crystal & space group & system & method & remark & result \\
\hline
Hf$_{5}$N$_{4}$ & R$\bar{3}$m & - & vdW-DF-cx & - & density of states within about 0.4 eV of the Fermi energy 0.422 states/eV per atom \\
TaRu3 & P63/mmc & neutral Ta vacancy, 24-atom cell & optB88-vdW & - & density of states within about 0.4 eV of the Fermi energy 1.131 states/eV per atom \\
SrIrIn$_{6}$ & Pmma & neutral Sr antisite on the In site (Sr$_{\mathrm{In}}$) (site 1 of 5), 32 atoms/cell & PBEsol & - & density of states within about 0.4 eV of the Fermi energy 0.345 states/eV per atom \\
TaMo7N8 & Cm & O substituting for N (site 5 of 6), 1 in 16 & r2SCAN & - & density of states within about 0.4 eV of the Fermi energy 0.357 states/eV per atom \\
La$_{3}$Rh$_{4}$Ga$_{2}$ & C2/m & neutral Rh antisite on the Ga site (Rh$_{\mathrm{Ga}}$), 27 atoms/cell & r2SCAN & - & density of states within about 0.4 eV of the Fermi energy 0.606 states/eV per atom \\
Ir$_{2}$PdZn$_{4}$ & I4/mmm & Ag on the Pd site (Ag$_{\mathrm{Pd}}$), site fraction 1/4 & r²SCAN+SOC & - & density of states within about 0.4 eV of the Fermi energy 0.279 states/eV per atom \\
ZrAg5 & P4/mmm & - & LDA & - & density of states within about 0.4 eV of the Fermi energy 0.490 states/eV per atom \\
Hf2TiCrN4 & I-4m2 & neutral Cr-on-Ti antisite, 32-atom cell & N12 & doubtful & density of states within about 0.4 eV of the Fermi energy 0.496 states/eV per atom; spin polarisation in the vicinity of the Fermi level 8.73 %; total spin magnetic moment of the cell 11.19 μ_B; largest single-site spin moment (m$_{max}$) 2.406 μ_B \\
In$_{4}$Se$_{3}$S$_{2}$ & C2/m & Zn on the In site (Zn$_{\mathrm{In}}$) (next to 3 S and 3 Se), site fraction 1/12 & PBEsol & - & density of states within about 0.4 eV of the Fermi energy 0.217 states/eV per atom \\
V$_{3}$Mo$_{4}$ & R$\bar{3}$ & Re on the Mo site (Re$_{\mathrm{Mo}}$) (next to 2 Mo and 6 V), site fraction 1/16 & MS1 & - & density of states within about 0.4 eV of the Fermi energy 0.667 states/eV per atom \\
Hf$_{3}$NbAl$_{8}$ & R3m & - & SG4 & - & density of states within about 0.4 eV of the Fermi energy 0.433 states/eV per atom \\
Hf$_{2}$TiSe$_{2}$Te$_{4}$ & - & neutral Ti antisite on the Te site (Ti$_{\mathrm{Te}}$) (next to 3 Hf) in a sheet, 27 atoms/cell & HSE06 & - & density of states within about 0.4 eV of the Fermi energy 0.386 states/eV per atom \\
Pt$_{2}$Zn$_{3}$Ge$_{2}$ & P6$_{3}$/mmc & Al on the Zn site (Al$_{\mathrm{Zn}}$) (9-fold site), site fraction 1/18 & HSE06 & - & density of states within about 0.4 eV of the Fermi energy 0.232 states/eV per atom \\
Cu$_{2}$MnGaSe$_{4}$ & I$\bar{4}$2m & - & r2SCAN & - & density of states within about 0.4 eV of the Fermi energy 0.354 states/eV per atom; spin polarisation in the vicinity of the Fermi level 64.86 %; largest single-site spin moment (m$_{max}$) 4.121 μ_B \\
HfTa$_{2}$Nb$_{2}$ & R$\bar{3}$m & neutral Ta antisite on the Hf site (Ta$_{\mathrm{Hf}}$), 35 atoms/cell & HSE06 & - & density of states within about 0.4 eV of the Fermi energy 1.091 states/eV per atom \\
Ta2NbW4 & Cm & neutral W-on-Ta antisite (14-fold site), 28-atom cell & PBEsol & - & density of states within about 0.4 eV of the Fermi energy 0.599 states/eV per atom \\
Co$_{5}$Cu & Pm & - & r2SCAN & - & density of states within about 0.4 eV of the Fermi energy 0.753 states/eV per atom; spin polarisation in the vicinity of the Fermi level -65.59 %; largest single-site spin moment (m$_{max}$) 1.848 μ_B \\
TiRhPdGa & I$\bar{4}$m2 & neutral missing Ga atom (V$_{\mathrm{Ga}}$), 32 atoms/cell & r2SCAN & doubtful: the average over energy may be far from the value at the Fermi level itself, and can even change the other way & density of states within about 0.4 eV of the Fermi energy 0.430 states/eV per atom \\
V4TiNbGa4 & P4/m & - & r2SCAN & - & density of states within about 0.4 eV of the Fermi energy 0.680 states/eV per atom; enthalpy of mixing ΔH$_{mix}$ from the P4/mbm end members V$_{2}$NbGa$_{2}$ and V$_{2}$TiGa$_{2}$ -2.388 meV per atom \\
MgZrPt$_{2}$ & Cmcm & - & LDA & - & density of states within about 0.4 eV of the Fermi energy 0.542 states/eV per atom \\
Zr$_{2}$Ti$_{4}$MoN$_{7}$ & P$\bar{1}$ & neutral missing Ti atom (V$_{\mathrm{Ti}}$) (site 2 of 2), 42 atoms/cell & PBEsol & - & density of states within about 0.4 eV of the Fermi energy 0.390 states/eV per atom \\
ordered PtSe$_{1.8}$Te$_{0.2}$ & P1 & Bi on the Pt site (Bi$_{\mathrm{Pt}}$) (site 5 of 5), site fraction 1/10 & r²SCAN-L & - & density of states within about 0.4 eV of the Fermi energy 0.226 states/eV per atom \\
RuSn2 & I4/mcm & - & HSE06 & - & density of states within about 0.4 eV of the Fermi energy 0.444 states/eV per atom \\
Nb12Cu3Pb & Fm-3 & - & HSE06 & - & density of states within about 0.4 eV of the Fermi energy 0.986 states/eV per atom; enthalpy of mixing ΔH$_{mix}$ from the Pm$\bar{3}$n end members Nb$_{3}$Cu and Nb$_{3}$Pb 37.23 meV per atom \\